Simulation summary

[GGA-PBEsol] LaCeSb₂Te₂ (P4mm, no. 99), neutral vacancy on the Te sublattice (next to 4 Ce and 1 La), 24-atom supercell, elemental reference states: formation energy = 3.06 eV
[r²SCAN] WMoGe2Si2 (Cmmm), (100) surface, 9.3 Å film (remark: doubtful: it includes the strain energy of another functional's geometry): surface energy = 2.04 J/m²
[GGA-PBEsol] AlCuTi₂ (Cmmm, no. 65), neutral Ti antisite on the Al site, calculated in a cell of 32 atoms: mean outward shift of the defect site's first shell of neighbours = 0.006 Å, largest shift of a host atom = 0.035 Å
[PET-OMat-S (machine-learned potential)] CrTi₂N₃ (Immm, no. 71): lowest optical phonon at the zone centre (negative if imaginary) = 84.94 cm⁻¹
[GGA-PBE] hcp nickel (101̄0) surface, 17.2 Å thick film: surface energy = 1.96 J/m² [experiment: Ni (Fm-3m): mean surface energy = 1.9 J/m²]
[GGA-PBEsol] AlBP₂ (P3m1, no. 156): lattice constant a = 3.490 Å, lattice constant c = 5.998 Å, density = 2.618 g/cm³, mean distance to the nearest neighbour = 2.082 Å, shortest distance between two atoms = 1.979 Å
[GGA-PBEsol] Zr₃CN₂ (P3̄m1, no. 164): density of states within about 0.4 eV of the Fermi level = 0.303 states/eV per atom
[PBE+D4] ordered K₀.₅Na₀.₅I (R3̄m, no. 166) (remark: doubtful: it includes the strain energy of another functional's geometry): formation energy = -1.59 eV per atom